First-principles data

compound; symmetry; functional; ΔE_f [eV/atom]
Cu2Pt3W; P4/mmm; PBEsol; -0.2